{"formula": "H-covered Si(001)-(2×1) with rebonded SB step edges, apart from the reacting sites", "case": "reaction P(SiH3)3(g) → P(SiH3)2* + SiH3* (dissociative adsorption) at two neighbouring rebonded atoms at a step's foot (bare Si and bare Si), 4.73 nm² simulation cell", "xc": "rev-vdW-DF2//r²SCAN+rVV10", "remark": "r2SCAN+rVV10 missed its lab check on barriers", "surface reaction barrier from the adsorbed reactant, E_act [eV]": 0.11, "ΔETS with reactants at infinite separation as reference [eV]": -1.58, "reverse barrier [eV]": 1.35}
{"formula": "(101)-oriented SiO2 in the alpha-cristobalite phase with 4.9 surface F atoms per nm²", "case": "etch step (*O)3SiF + ClF3(g) → (*O)2SiF2 + *OClF2 (ClF3 breaking the Si-O back bond), lateral cell size: 1.63 nm²", "xc": "HSE06-D3(BJ)//r²SCAN+rVV10 with a CCSD(T) cluster correction", "remark": "r2SCAN+rVV10 missed its lab check on barriers; a lower path may exist", "E(TS) − E(adsorbed reactants) [eV]": 1.04, "saddle-point energy relative to the separated-reactant asymptote [eV]": 0.82, "overall energy barrier (largest rise from any state to a later one) [eV]": 1.04}
{"formula": "Si0.5Ge0.5(100) with Si–OH and Ge–H on every dimer, alternating between the two sides of the row", "case": "etch step (*Ge)2(*GeH)Si(OH) + HBr(g) → (*Ge)2(*GeH)SiBr + H2O(g) (HBr replacing OH), cleavage of the 1.66 Å bond of the Si initially coordinated by O at 1.66 Å and Ge at 2.39, 2.39 and 2.46 Å, cell area 1.22 nm²", "xc": "HSE06-D3(BJ)//r²SCAN+rVV10 with a CCSD(T) cluster correction", "remark": "r2SCAN+rVV10 missed its lab check on barriers; one random arrangement of the alloy", "E(TS) − E(adsorbed reactants) [eV]": 0.74, "saddle-point energy relative to the separated-reactant asymptote [eV]": 0.35, "reverse barrier height measured from the adsorbed product state [eV]": 1.04}
{"formula": "amorphous HfO2 with 6.7 OH per nm²", "case": "reaction O-H* + SiH4 → O-SiH3* + H2, 1.19 nm² cell", "xc": "ωB97M-V//r²SCAN+rVV10", "remark": "r2SCAN+rVV10 missed its lab check on barriers; one patch of a glass that a learned potential made", "ETS − EIS, with the adsorbed state as initial state (IS) [eV]": 0.98, "ΔE‡ relative to the separated reactants [eV]": 0.53}
{"formula": "GaN(10-10) terminated by Ga–NH2 and N–H groups (one per surface Ga and N, respectively)", "case": "reaction N-GaMe2* + NH2 → N-GaMe(CH2)* + NH3 (hydrogen abstraction by a radical; following N-H* + GaMe3 → N-GaMe2* + CH4; the grafted Ga is bonded to one N and one NH2 of the surface), computational cell spanning 0.99 nm^2", "xc": "rev-vdW-DF2//r²SCAN+rVV10", "remark": "not checked against measurements", "E(TS) − E(adsorbed reactants) [eV]": 0.05, "saddle-point energy relative to the reactant asymptote [eV]": -0.17, "Ea,rev (from adsorbed products) [eV]": 0.55, "overall kinetic barrier (largest E_later − E_earlier over all pairs of states, counting desorption) [eV]": 0.29}
{"formula": "chlorinated α-Al2O3(0001) surface with 5.1 terminal Cl/nm² and 5.1 bridging OH/nm²", "case": "etch step *AlCl + HCl(g) → *AlCl-Cl + H (on 1 Cl) (HCl splitting its H-Cl bond), lateral cell size: 1.37 nm²", "xc": "RPBE//r²SCAN+rVV10", "remark": "not checked against measurements", "E(TS) − E(adsorbed reactants) [eV]": 0.60, "saddle-point energy relative to the separated-reactant asymptote [eV]": 1.01, "overall energy barrier (largest rise from any state to a later one) [eV]": 1.01}
{"formula": "Ge(001)-(2×1):H surface, apart from the reacting sites", "case": "reaction SiH2* → Si* + H2(g) (elimination from an adsorbed fragment; the group's H leaves with one of its own H atoms) bridging the two atoms of one dimer (Ge and Ge), 2.56 nm² simulation cell", "xc": "HSE06-D3(BJ)//r²SCAN+rVV10 with a ωB97M-V cluster correction", "remark": "not checked against measurements; a higher saddle may lie on the way; the saddle covers only part of the step", "Ea [eV]": 1.78, "activation energy of the reverse reaction starting from the adsorbed products [eV]": 0.37}
{"formula": "β-Si3N4(0001) surface with 6.0 NH2/nm² and 6.0 NH/nm²", "case": "reaction N-SiH2(NEt2)* + H → N-SiH2* + HNEt2 (ligand's removal by a hydrogen atom; following N-H* + SiH2(NEt2)2 → N-SiH2(NEt2)* + HNEt2; the grafted Si is bonded to one NH of the surface), 1.50 nm² simulation cell", "xc": "RPBE//r²SCAN+rVV10", "remark": "not checked against measurements; the saddle covers only part of the step", "surface reaction barrier from the adsorbed reactant, E_act [eV]": 0.45, "ΔETS with reactants at infinite separation as reference [eV]": 0.53, "activation energy of the reverse reaction starting from the adsorbed products [eV]": 0.12}